Calculated properties

HSE06 ΔSCF on r2SCAN+rVV10 geometries run on clean m-HfO2(-111), Cl atom (in Cl3Si; bonded to Si; one of 2 alike) of the adsorbed product of the step SiCl4 → SiCl3* + Cl*, at a coverage of 0.76/nm² (remark: its lab check passed, but had no case like this; the product may have lower forms) finished: binding energy E_b of the chlorine 2p3/2 level with respect to the vacuum level of the surface without adsorbates (calibrated to one measured line) = 205.65 eV
r2SCAN run on beta-trisilicon tetranitride, Mg-Ti pair (MgSi–TiSi), q = -2 finished: N Bader charge (one atom, 3.0 Å from the defect center) = -2.28 e, Bader charge on a single N atom at 3.2 Å from the defect centre, the lower of 2 distinct values there = -2.28 e, Bader charge of one N atom 3.2 Å from the defect center (higher value of the 2 types at that distance) = -2.11 e, Si Bader charge (one atom, 3.6 Å from the defect center) = 3.08 e, Si Bader charge (one atom, 3.7 Å from the defect center) = 3.08 e, mean Bader charge on 2 Si atoms at 3.9 Å from the defect centre = 3.09 e
HSE06 on r2SCAN+rVV10 geometries run on Pca2₁ HfO2 with Si on 6.25% and Sn on 6.25% of the cation sites, cell and ions relaxed to zero stress, single Hf28Si2Sn2O64 SQS cell (remark: not checked against measurements; the polar phase is strongly distorted) finished: calculated band-gap energy (counting any defect levels) = 5.76 eV
PBEsol run on elemental tantalum [Im-3m], helium interstitial at a 71° mixed dislocation with Burgers vector b = 1/2⟨111⟩, b = 1/2⟨111⟩, line direction ⟨111⟩, slip plane (110), defect spacing of 8.5 Å along the line (remark: the same calculation in r2SCAN missed its lab check) finished: E_b to the dislocation, positive if attractive = 0.63 eV
BEEF-vdW on rescaled rev-vdW-DF2 geometries run on Nb substituting for one Al atom in the top layer of Al/Ni-terminated NiAl(110) (remark: the same calculation in rev-vdW-DF2 missed its lab check on pure metals) finished: E_sub (Nb replacing Al, solid Nb and Al as references) = 1.43 eV, seg. energy (ref. like site at depth 4.2 Å, negative favors this site) = -0.11 eV
HSE06 run on interstitial O near the interface of amorphous HfO2 on amorphous In3GaZn2O8, 5.4 Å into the amorphous In3GaZn2O8 from interface 2, bonded to 2 O at charge +2, bonded to 2 In + 1 Zn at charge -2, Fermi level at the VBM of amorphous In3GaZn2O8, against O2 molecules (remark: one site in one model; not checked against measurements) finished: defect formation energy E_f for q = 0 = 1.16 eV
LAK on r2SCAN geometries run on InGaZnO4 in a low-density amorphous state at 5.24 g/cm³, metal with a share of the trapped electrons at interstitial H (charge -1; with two electrons trapped on metals) (remark: such values missed their lab check; a learned potential made the glass; some sites may ionize in a larger cell; most sites include a lasting rearrangement of the glass; most sites are probably less stable than at charge +1) finished: average magnitude of C_Q(⁶⁷Zn) over 5 such Zn sites = 25.1 MHz, lower end of the range of ⁶⁷Zn C_Q magnitudes across 5 sites occupied by zinc = 10.7 MHz, max abs(C_Q) of ⁶⁷Zn over 5 sites where the atom is Zn = 42.4 MHz, SD (1σ) of abs(C_Q) for ⁶⁷Zn over 5 Zn sites = 11.8 MHz
HSE06 run on alpha-aluminium oxide [R-3c], La-La pair (LaAl–LaAl), charge -1, spin 1/2, about C1 symmetry, nucleus: Al with 6 O at 1.81 to 1.99 Å, 3.86 Å from the atom with the most spin (remark: the isotropic part lacks core polarization) finished: principal ²⁷Al hyperfine coupling of smallest magnitude = 52.9 MHz, intermediate-magnitude principal value of the ²⁷Al hyperfine tensor = 53.0 MHz, ²⁷Al principal hyperfine constant A_ii (largest in magnitude) = 57.7 MHz
a mean-field microkinetic model on rev-vdW-DF2 (worse than guessing on published processes) run on thermally activated (plasma-free) ALD of Mo5Si3 on Mo5Si3(110) with Si termination, half-cycles in the order Mo(C6H6)2, SiH3Cl, doses: 10 Pa for 2 s then 100 Pa for 10 s, with 5 s purges (remark: this model missed its lab check; the model has no sink for the precursor's carbon, so any that stays limits growth; no growth of Mo5Si3; that may be false, as this functional puts deposition too far uphill; the lack of growth may be false, as a ligand can't leave in the model) finished: net GPC (Mo, 100 °C) = 0.00 atoms/nm², net GPC (Si, 100 °C) = 0.00 atoms/nm²
r2SCAN run on GaN [P63mc], ordered alloy with Sc on 1 of 6 Ga sites, wurtzite structure, neutral Ga5ScN6 cell of symmetry P31m, in shear on (10-10) along [-12-10], other stresses relaxed finished: bond distance r_Ga–N (bond with the largest elongation, shear strain 17.5%) = 2.038 Å, bond distance r_Ga–N (bond with the largest elongation, shear strain 21%) = 2.050 Å, bond distance r_Ga–N (bond with the largest elongation, shear strain 24.5%) = 2.060 Å, bond distance r_Ga–N (bond with the largest elongation, shear strain 26.3%) = 2.064 Å, bond distance r_Ga–N (bond with the largest elongation, shear strain 28%) = 2.067 Å, bond distance r_Ga–N (bond with the largest elongation, shear strain 29.8%) = 2.071 Å
r2SCAN ΔSCF on r2SCAN+rVV10 geometries run on clean Cu2O(111), C atom (in C13H17HfO; bonded to 3 C and Hf; one of 2 alike) of reacted Hf(MeCp)2Me(OMe) (split into C13H17HfO (on O) and CH3 (on Cu)), at a coverage of 0.81/nm² (remark: its lab check passed, but had no case like this; another termination may be more stable; the surface is metastable, as it has a lower form; includes a rearrangement of the slab; other products may be lower; less sure, as electrons probably drifted into a level that the hole pulls down) finished: binding energy E_b of the carbon 1s level with respect to the vacuum level of the surface without adsorbates (calibrated to one measured line) = 290.07 eV
r2SCAN+rVV10 run on gold adatom on niobium (100) (remark: this method missed its lab check on barriers) finished: surface migration energy by the hopping mechanism, easiest direction = 0.636 eV, exchange diffusion barrier with a surface atom = 1.177 eV
r2SCAN+rVV10 with HSE06 band edges run on alpha-dibismuth tritelluride, Br atom occupying a Te lattice site (BrTe), Wyckoff 3a site, 6-fold coordinated by Bi, mean neighbour distance 3.27 Å (remark: this method missed its lab check) finished: maximum stable charge state, q_max = 1 e, lower end of the stable charge-state range = 0.00 e
r2SCAN run on antiferrodistortive strontium titanium oxide, Rh atom occupying a Ti lattice site (RhTi), spin state with total moment 3 μB for defect charge +2 and 2 μB for defect charge +1 (remark: depends on the cell's size; may include a distortion of the host itself; from an extrapolated curve; such values missed their lab check) finished: lattice relaxation energy in charge state +2, starting from the relaxed structure of charge state +1 = 0.63 eV, Huang-Rhys parameter for charge state +2, from the relaxed geometry of charge state +1 = 13
r2SCAN+rVV10 run on amorphous Nb2O5, reaction Nb-O + NH3 → Nb-NH2 + H-O of one molecule with one Nb-O bond, at one 3.39 Å bond picked for a low transition state, with the attacked Nb bonded to 5 O, and the leaving O to 2 Nb at angles of 113° and 134° to the bond (remark: barely checked against measurements; a learned potential made the glass; other bonds change too; probably about 0.2 eV too low, to judge by coupled cluster on molecules; the search is unsure in glasses with a metal; the attacked bond doesn't fully break; counted from a lower form of the glass) finished: TS energy (relative to the isolated molecule and bare glass) = -0.13 eV
r2SCAN+rVV10//rev-vdW-DF2 run on H loss from adsorbed CH3CH2OH to give CH3CHOH* and H* on Ir(111) after preadsorption of 1.9 C5H5 per nm², surface cell area 1.61 nm² (remark: the same calculation in rev-vdW-DF2 missed its lab check on clean surfaces' barriers; the layer has a lower arrangement that the search missed) finished: barrier height from the adsorbed reactant to the transition state = 0.71 eV, transition-state energy relative to the separately adsorbed products = 1.04 eV
PBEsol run on the Σ51 (117)[1-10] symmetric tilt grain boundary in fcc Cu, pulled along its normal at 0 K with the lateral lattice held, 48-site bicrystal 2.5 Å across at its narrowest with boundaries 12 Å apart, 450 eV cutoff, strain counted from the clean bicrystal's length, tension positive finished: stress along the loading direction at 18% strain = 18.7 GPa
HSE06 run on zircon-type ZrSiO4, Cr atom occupying a Si lattice site (CrSi) (remark: less sure for a partly filled d or f shell; the host's gap may be too narrow; this method missed its lab check) finished: (2+/+) double donor level above the valence band = 1.19 eV, (2+/+) double donor level below the conduction band = 5.27 eV, (+/0) donor level above the valence band = 1.93 eV, (+/0) donor level below the conduction band = 4.53 eV, (0/-) acceptor level above the valence band = 3.76 eV, (0/-) acceptor level below the conduction band = 2.70 eV
HSE06-D3(BJ)//r2SCAN+rVV10 run on hydroxylated α-quartz SiO2(10-10) with 7.6 vicinal silanols nm⁻², etch step (*O)Si(OH)3 + H2O(g) → *OH + Si(OH)4(g) (H2O breaking the last Si-O back bond; once the site has reacted with 2 H2O), 1.31 nm² surface cell finished: calculated pre-reaction bandgap of the thin slab with surface states = 7.48 eV, highest occupied orbital energy of the initial slab on the absolute vacuum scale = -8.95 eV, energy of the lowest unoccupied state of the initial slab, referenced to vacuum = -1.46 eV, calculated electronic gap of the thin product slab (surface states included, no gas-phase products present) = 7.41 eV, vacuum-referenced energy of the slab's highest occupied state after reaction and desorption of any volatile product = -9.27 eV, slab LUMO energy vs. vacuum after reaction, with any gas-phase product removed = -1.85 eV
DD-PBE0 on HSE06 geometries run on cubic diamond (carbon), substitutional Fe (FeC), charge +1, spin 1/2, about D2d symmetry, nucleus: C with 4 C at 1.51 to 1.55 Å, 2.56 Å from the atom with the most spin, mean of 8 alike finished: carbon-13 contact hyperfine coupling = 4.59 MHz, dipolar ¹³C hyperfine coupling constant T (A∥ = a_iso + 2T) = 1.37 MHz, Voronoi spin population of the atom = 0.003 electrons
PBEsol (partly with r2SCAN force constants) + T-matrix and Boltzmann transport run on bixbyite In2O3 [Ia-3], interstitial P, charge +5, no free-carrier scattering, 1e20 defects/cm³, 300 K, relaxation-time approximation (remark: the same calculation in r2SCAN missed its lab check on dopants that give free carriers; the defect's scattering is probably a little low; rough, as an atom is too loosely held to be harmonic) finished: frequency below which phonons carry 50% of the heat = 1.7 THz, MFP at the 50% point of the phonon thermal conductivity accumulation function = 16 nm
r2SCAN+rVV10 run on vitreous MgAl2O4, reaction Al-O + HF → Al-F + H-O of one molecule with one Al-O bond, single site picked for low TS energy, d(Al–O) = 1.76 Å, attacked Al coordination 4 O, leaving O coordination 2 Al + 1 Mg, angles to the bond at that O = 109°, 151° (remark: barely checked against measurements; a learned potential made the glass; other bonds change too; probably about 0.2 eV too low, to judge by coupled cluster on molecules; the search is unsure in glasses with a metal; includes the molecule's move from another atom, where it may react more easily; the attacked bond doesn't fully break; a higher saddle may lie on the way) finished: activation energy relative to the molecule's lowest-energy state next to the bond = 0.12 eV
HSE06 run on Ge dangling bond backed by Si_2Ge, with added Cl, in the interface region of SiO2 on a strain-relaxed Si0.5Ge0.5(001) substrate, within Si0.5Ge0.5, 1.4 Å from interface no. 1 (remark: one site in one model; the site was built around H, so may be tight; a lower structure may be missing; not checked against measurements) finished: Cl binding energy at fixed charge state q = 0 (free-atom reference, positive = bound) = 2.79 eV, energy released on binding a free Cl atom when E_F lies at the top of the Si0.5Ge0.5 valence band = 2.76 eV, binding energy with respect to free atomic chlorine for a mid-gap Fermi level in Si0.5Ge0.5 (positive means favourable) = 2.79 eV, Cl binding energy relative to the gas-phase atom (positive when bound, electron chemical potential at the Si0.5Ge0.5 CBM) = 2.47 eV
r2SCAN run on amorphous indium-zinc oxide (5:1 In:Zn), O atom (bonded to 3 In; to 4 In without the defect; 1.44 Å from the defect) at an O vacancy (charge +2; the missing O was bonded to 4 In; nearest metals In at 2.2 Å, In at 2.2 Å, In at 2.4 Å, In at 2.4 Å and In at 3.0 Å) (remark: such values missed their lab check; a learned potential made the glass) finished: nuclear quadrupole coupling constant C_Q of ¹⁷O = -3.27 MHz, η_Q = 0.50